Computed values

Compound, Space group, Case, Method, Remark, Result, observed
ordered Zn0.5Cd0.5Te, R3m, "silver atom occupying a zinc lattice site, 1 in every 7 substituted", vdW-DF-cx, doubtful: it includes the strain energy of another functional's geometry, ΔE_sub 1.23 eV, -
CaNi4Sn2, I4/mcm, "iron atom occupying a nickel lattice site, 1 in every 16 substituted", r2SCAN+rVV10, -, mean density of states in a window of roughly ±0.4 eV centred on EF 0.652 states/eV per atom; near-EF spin polarization -10.13 %; max. atomic spin moment ms 2.998 Bohr magnetons, -
Sc3RuPd2, P4/mmm, "neutral scandium antisite on the ruthenium site, 24-atom simulation cell", DFT (PBEsol), -, mean density of states in a window of roughly ±0.4 eV centred on EF 0.701 states/eV per atom, -
C15 NbCo2, Fd-3m, -, AM05, -, mean density of states in a window of roughly ±0.4 eV centred on EF 1.553 states/eV per atom, -
L12 Fe3Pt, Pm-3m, "(311) facet, 6.6 Å thick layer", HSE06 hybrid DFT, doubtful: it includes the strain energy of another functional's geometry, surface energy σ 1.86 J/m^2, -
Cd4Sn5GeO16, P-1, "neutral oxygen vacancy (site 5 of 8), 26-atom simulation cell", HSE06 hybrid DFT, -, computed largest spacing between adjacent energy levels near the Fermi level 1.884 eV; computed HOMO-LUMO gap 1.884 eV, -
PdSn2, Fm-3m, -, r2SCAN+rVV10, doubtful, mean density of states in a window of roughly ±0.4 eV centred on EF 0.330 states/eV per atom, -
NiAuSnSb, -, "(11-20) film, about 10 Å thick (on the ordered crystal's own axes), with Pb for the outermost Sn", HSE06 hybrid DFT, -, mean density of states in a window of roughly ±0.2 eV centred on EF 0.367 states/eV per atom, -
Nb5S4, I4/m, "(101) facet, 6.2 Å thick layer", HSE06 hybrid DFT, -, mean density of states in a window of roughly ±0.2 eV centred on EF 0.360 states/eV per atom, -
Fe12PtPd3, Im-3m, "gold atom occupying a palladium lattice site, 1 in every 6 substituted", DFT (PBEsol), -, ΔE_sub 0.14 eV, -
enargite-type copper(I) tetrathiophosphate, -, "palladium atom occupying a copper lattice site (site 1 of 2), 1 in every 12 substituted", mBEEF, -, total magnetization of the cell 1 Bohr magnetons; max. atomic spin moment ms 0.470 Bohr magnetons, -
FeCo4Ga3, R-3m, "neutral cobalt vacancy (14-fold site), 32-atom simulation cell, with respect to the elemental phases", DFT (PBEsol), -, ΔEf 0.68 eV, -
V2Rh3, Immm, -, DFT (PBEsol), -, mean density of states in a window of roughly ±0.2 eV centred on EF 1.053 states/eV per atom, -
Sr2TiOsO6, Fm-3m, "N substituting for O, 1 in 18", HISS, "doubtful: the cells may be in different spin or electronic states, so their differences needn't come from the stated change", mean density of states in a window of roughly ±0.4 eV centred on EF 0.090 states/eV per atom, -
Ni2AuSn4, R-3m, "Li substituting for Au, 1 in 4", DFT (PBEsol), -, ΔE_sub 0.12 eV, -
ordered PbSe0.5Te0.5, Pmmn, -, r2SCAN meta-GGA, -, atomic volume 32.2 Å³ per atom, -
Sr4Zn, I4/mmm, "lithium atom occupying a zinc lattice site, 1 in every 5 substituted", r2SCAN meta-GGA, -, a 4.080 Å; cell length c 27.29 Å; average distance from the dopant site to its 8 nearest neighbors 3.537 Å; per-atom volume change ΔV/V0 1.725 %, -
L12 MnPd3, Pm-3m, "neutral Pd-on-Mn antisite, 32-atom cell", DFT (PBEsol), -, mean density of states in a window of roughly ±0.4 eV centred on EF 1.096 states/eV per atom; max. atomic spin moment ms 4.003 Bohr magnetons, -
Ag2CdSiS3Se, Cm, "(010) surface, 11.7 Å film", HISS+SOC, doubtful: it includes the strain energy of another functional's geometry, surface energy σ 0.42 J/m^2, -
YGaAl6N8, P-42m, "neutral copper interstitial, 32-atom simulation cell", DFT-LDA, -, computed largest spacing between adjacent energy levels near the Fermi level 2.450 eV; computed HOMO-LUMO gap 0.000 eV, -
Ba2ZrMnO6, Fm-3m, -, WC, not the ground state, max. atomic spin moment ms 2.511 Bohr magnetons, -
thortveitite-type indium digermanate, -, -, B3PW91, -, computed largest spacing between adjacent energy levels near the Fermi level 4.132 eV; computed HOMO-LUMO gap 4.132 eV, band gap = 4.43 eV
Sc6SiSe5, C2/m, "(010) facet, 5.7 Å thick layer", DFT (PBEsol), -, workfunction 3.14 eV, -
Ca3MnN3, Cmcm, "neutral N vacancy (6-fold site), 56-atom cell, from the pure elements", MACE-MPA-0 (machine-learned potential), -, ΔEf 3.02 eV, -